DFT results

- α-cristobalite SiO2(101) with 4.9 single silanols per nm², band of the O-H stretch of hydrogen-bonded OH bonded to Si (one mode per cell) at the reacting site before the step O-Hf(C5H5)2Cl* + H2O → O-Hf(C5H5)2(OH)* + HCl (earlier: HfCp2Cl2 binds at O-H and loses Cl as HCl), 1.6 nm² cell: PBEsol (remark: not checked against measurements) per-cell infrared absorption intensity for light polarized normal to the surface 180 km/mol
- β-Si3N4(10-10) functionalized with NH2 at 4.5/nm² and NH at 4.5/nm², band of the wag of NH2 bonded to Si (mixed with the bend of NH bonded to Hf and Si; motion of the slab's own bonds; the lower in wavenumber of 2 such; one mode per cell) at the reacting site after the step N-H* + HfCl4 → N-HfCl3* + HCl, 1.3 nm² surface cell: PBEsol (remark: not checked against measurements; the product may have lower forms; rough, from few k-points) integrated IR absorption intensity per cell, summed over both in-plane polarisations 48 km/mol
- clean Ru(0001), band of the antisymmetric C-H stretch of CH3 bonded to N (the highest in wavenumber of 3 such; 2 modes per cell) at the reacting site after the step Ta(NMe2)5 → Ta(NMe2)4* + NMe2*, 1.0 nm² surface cell: PBEsol (remark: not checked against measurements; another conformer than in r2SCAN+rVV10; the product may have lower forms) per-cell infrared absorption intensity for light polarized normal to the surface 0.6 km/mol
- clean Mo(110), band of the symmetric Mo-B stretch of B bonded to four Mo (one mode per cell) at the reacting site after the step BH3 → BH2* + H*, 1.1 nm² surface cell: PBEsol (remark: not checked against measurements; the product may have lower forms) per-cell infrared absorption intensity for light polarized normal to the surface 0.6 km/mol
- amorphous InGaZnO4 with 6.9 OH per nm², band of the Ga-O stretch of O bonded to Ga and Zn (mixed with the motion of the slab's own bonds; Zn-O stretch of O bonded to Ga and Zn; one mode per cell) at the reacting site after the step O-H* + O-ZnEt* → (O)2Zn* + C2H6 (earlier: ZnEt2 binds at O-H and loses Et as C2H6), 1.2 nm² cell: PBEsol (remark: not checked against measurements; one small patch, and a learned potential made the glass; the product may have lower forms) per-cell infrared absorption intensity for light polarized normal to the surface 21 km/mol
- amorphous Al2O3 with a surface OH density of 7.2 nm⁻², band of the Hf-Cl stretch of Cl bonded to Hf (one mode per cell) at the reacting site after the step O-H* + HfCl4 → O-HfCl3* + HCl, 1.1 nm² surface cell: PBEsol (remark: not checked against measurements; one small patch, and a learned potential made the glass; other bonds also changed, which the equation doesn't show; the product may have lower forms; less sure, as it couples to atoms that were held) per-cell infrared absorption intensity for light polarized normal to the surface 15 km/mol
- otherwise H-covered Si(110), band of the antisymmetric C-H stretch of CH3 bonded to Ga (4 modes per cell) at the reacting site after the step Ga(CH3)3(g) → Ga(CH3)2* + CH3* (at two bonded surface atoms (bare Si and bare Si)), 1.3 nm² cell: r²SCAN+rVV10 (remark: not checked against measurements; the product may have lower forms) per-cell infrared absorption intensity for light polarized normal to the surface 9.8 km/mol
- bare monoclinic HfO2 (-111) slab, band of the Si-O stretch of O bonded to two Hf and Si (one mode per cell) at the reacting site after the step SiCl4 → SiCl3* + Cl*, 1.3 nm² surface cell: rev-vdW-DF2 (remark: not checked against measurements; the product may have lower forms) per-cell infrared absorption intensity for light polarized normal to the surface 140 km/mol
- clean Ir(111), band of the symmetric Ir-C stretch of CH bonded to two C and Ir (one mode per cell) at the reacting site after the step RuCp2 → Ru(C5H5)* + C5H5*, 1.0 nm² surface cell: PBEsol (remark: not checked against measurements; the product may have lower forms) per-cell infrared absorption intensity for light polarized normal to the surface 0.6 km/mol
- clean Al(111), band of the Si-Al stretch of Al bonded to two Al, C, N and Si (one mode per cell) at the reacting site after the step SiMe3* → SiMe2* + Me* (earlier: SiMe3(NMe2) dissociates at its bond to NMe2), 1.1 nm² surface cell: PBEsol (remark: not checked against measurements; the product may have lower forms) per-cell infrared absorption intensity for light polarized normal to the surface 0.1 km/mol
- clean W(110), band of the C-C stretch of CH bonded to two C and W (mixed with the bend of CH bonded to two C and W; bend of CH bonded to two C and two W; the 3rd highest in wavenumber of 3 such; one mode per cell) at the reacting site after the step aniline → NHPh* + H* (aniline dissociates at a bond to H), 1.1 nm² surface cell: r²SCAN+rVV10 (remark: not checked against measurements; the product may have lower forms) per-cell infrared absorption intensity for light polarized normal to the surface 0.8 km/mol
- bare InAs(110), band of the umbrella of CH3 bonded to Si (3 modes per cell) at the reacting site after the step SiMe3(NMe2) → SiMe3* + NMe2*, 1.6 nm² cell: r²SCAN+rVV10 (remark: not checked against measurements; the product may have lower forms) per-cell infrared absorption intensity for light polarized normal to the surface 11 km/mol
- clean Ge(001)-2×1, band of the Ge-Si stretch of SiH bonded to two Cl and Ge (one mode per cell) at the reacting site after the step SiH2Cl2(g) → SiHCl2* + H* (at the two atoms of one dimer (bare Ge and bare Ge)), 2.6 nm² cell: r²SCAN+rVV10 (remark: not checked against measurements; the product may have lower forms) per-cell infrared absorption intensity for light polarized normal to the surface 0.1 km/mol
- Si0.75Ge0.25(001)-2×1 (clean), band of the Si-Si stretch of SiH bonded to two Cl and Si (mixed with the symmetric Si-Cl stretch of Cl bonded to Si; motion of the slab's own bonds; one mode per cell) at the reacting site after the step SiH2Cl2(g) → SiHCl2* + H* (at the two atoms of one dimer (bare Si and bare Si)), 2.4 nm² surface cell: PBEsol (remark: not checked against measurements; the product may have lower forms) per-cell infrared absorption intensity for light polarized normal to the surface 4.7 km/mol